Calculated properties

Crystal	Symmetry	Theory	Result
ZrIn$_2$Zn	I4/mmm, No. 139	DFT (PBEsol)	C$_{13}$ 53.95 GPa; C$_{33}$ 156.4 GPa; C$_{44}$ 54.56 GPa; orientationally averaged unscreened plasma frequency 4.853 eV; basal-plane Drude plasma energy ħω_p 4.877 eV; c-axis Drude plasma frequency 4.805 eV
K$_2$PBr$_5$	I4mm, No. 107	DFT (PBEsol)	C$_{13}$ 9.45 GPa; C$_{33}$ 18.84 GPa; C$_{44}$ 8.41 GPa; polycrystalline Poisson's ratio ν (Hill average) 0.266; polycrystalline longitudinal sound velocity 2.618 km/s; polycrystalline transverse sound velocity 1.478 km/s
ZrPd2Au	I4/mmm	DFT (PBEsol)	C$_{13}$ 147.9 GPa; C$_{33}$ 273.1 GPa; C$_{44}$ 94.29 GPa; polycrystalline Poisson's ratio ν (Hill average) 0.321; polycrystalline longitudinal sound velocity 4.781 km/s; polycrystalline transverse sound velocity 2.454 km/s
SnHgSe$_2$	R3m, No. 160	DFT (LDA)	C$_{13}$ 9.19 GPa; C$_{33}$ 52.19 GPa; C$_{44}$ 11.33 GPa; polycrystalline Poisson's ratio ν (Hill average) 0.247